The (111) surface plane of intermetallic La2Tm3Ru2 (space group P-1) was studied in PBEsol, where its electron work function equals 2.62 eV.
CsAgThTe3 (cesium silver thorium telluride) (space group Cmcm) was studied in r2SCAN+rVV10, where its volume equals 36.9 Å^3/atom.
Within r²SCAN, intermetallic ScCoRhIn (space group F-43m) is found to have a magnetization M of 0.00 μ_B/atom.
Within r²SCAN, intermetallic Mn2FeGa2Al (space group P4/nmm) is found to have a modulus of elasticity in shear of 62 GPa and a Young modulus of 157 GPa.
Rh2Cu2Zn2Ge (rhodium copper zinc germanide) (space group I4/mmm) was studied in r2SCAN+rVV10, where its theoretical density equals 9.94 g cm⁻³, its ΔE vs. competing phases equals 49 meV per atom, its cohesive energy (E_coh) equals 4.23 eV per atom and its DOS at EF equals 0.23 per eV per atom.
Measurements on MgF2 (P42/mnm) find an optical gap of 11.8 eV (single crystal, approximate one-photon absorption edge) and a density of 3.2 g/cm³. MgF2 (magnesium fluoride) (space group P-3m1) was studied in HSE06, where its calculated smallest direct gap equals 9.43 eV and its theoretical density equals 2.44 g cm⁻³.
BC9N2 (space group Cm) was studied in r2SCAN+U+rVV10, harmonic, where its lowest q = 0 optical phonon wavenumber at the r2SCAN+U level (negative for an unstable mode) equals 24 1/cm, its max. phonon frequency at q = 0 (r2SCAN+U, without NAC) equals 1654 1/cm, its r2SCAN+U frequency of the lowest cell-doubling zone-boundary phonon (imaginary modes listed as negative) equals 14 1/cm, its wavenumber of the largest imaginary mode at the r²SCAN+U level (written as negative, 0 if absent) equals 0 1/cm, its highest lattice vibrational frequency from r2SCAN with a Hubbard U correction equals 1729 1/cm and its ⟨ωph⟩ (r2SCAN+U) equals 902 1/cm.
Within r²SCAN, YZr3N4 (space group R-3m) is found to have a formation enthalpy of -1.95 eV per atom.
Within r2SCAN+rVV10, Pb5Bi4Te5 (lead bismuth telluride) (space group Imm2) (spin-restricted) is found to have a formation enthalpy of -0.32 eV per atom.
Within r²SCAN, Ca3Au2O4 (calcium gold oxide) (space group C2/m) is found to have a volume of 15.3 Å^3/atom.
Within r²SCAN, intermetallic Pt5Hg2Al (space group P4/mmm) is found to have a theoretical density of 17.95 g cm⁻³, a ΔE vs. competing phases of 86 meV per atom, a cohesive energy (E_coh) of 4.45 eV per atom and a DOS at EF of 0.58 per eV per atom.
Within r2SCAN, averaged at 300 K, over all directions, MgZn2Be3S6 (magnesium zinc beryllium sulfide) (space group Pna2_1) is found to have a mean hole effective mass mh* of 1.16 m_e.
Within r2SCAN+rVV10, Zr2Rb3I6Br (space group C2/c) is found to have a magnetization M of 0.00 μ_B/atom.
Within r²SCAN, the (110) surface of Na3In2(PO4)3 (space group C2/c) is found to have a specific surface energy of 0.66 J/m2.
TaMo13As (tantalum molybdenum arsenide) (space group P4/nmm) was studied in PBEsol, where its formation enthalpy equals -0.04 eV per atom.
Within r²SCAN, CoAl6Ge2 (space group P-62m) is found to have a modulus of elasticity in shear of 57 GPa and a Young modulus of 142 GPa.